DFT results

GaAl2As3 (P3m1), +2% biaxial strain in the (10-10) plane; HSE06; computed band gap: 1.73 eV
SrAuIn2Ge (I4mm); HSE03; volume: 24.9 Å³ per atom
CrAs2 (P63/mmc); HSE06; volume: 16.5 Å³ per atom
LaZr₂CoIr (Cmcm); r2SCAN (remark: without LO-TO splitting); highest zone-center phonon: 246 cm⁻¹